Calculations on BaCaAu2As2 (space group P-3m1) with DFT-PBEsol yield a volume of 23.9 Å³/atom.

Calculations on Hf2MnRh (space group P4/mmm) with PET-OMat-S (machine-learned potential) yield a volume of 16.5 Å³/atom.

With DFT-r2SCAN, we obtain for ZrTaRu (space group I4mm) a volume of 17.7 Å³/atom.

With PET-MAD-S 1.6+D3(BJ) (machine-learned potential), we obtain for Na4Al3GaP4H4 (space group Cm) a volume of 16.8 Å³/atom.

With HISS+SOC, we obtain for BaNi2P4 (space group I4/mmm) a volume of 17.1 Å³/atom.

With DFT-HSE06, we obtain for Ga2Al3P3Sb2 (space group Imm2) a volume of 23.6 Å³/atom.

With MACE-MPA-0+D3(BJ) (machine-learned potential), we obtain for Rb4SeTe (space group R-3m) a volume of 46.5 Å³/atom.

Calculations on Y4CSeS (space group Imma) with DFT-PBEsol yield a volume of 23.0 Å³/atom.

With EAM (force field), we obtain for Ta2W3 (space group R-3m) a volume of 16.6 Å³/atom.

Calculations on Ta6CN5 (space group Amm2) with DFT-r2SCAN yield a volume of 11.5 Å³/atom.

With DFT-PBEsol, we obtain for Nb2MoGa2 (space group P4/mbm) a volume of 15.8 Å³/atom.

Calculations on Mo3Rh (space group Pm-3n) with DFT-PBEsol yield a volume of 15.0 Å³/atom.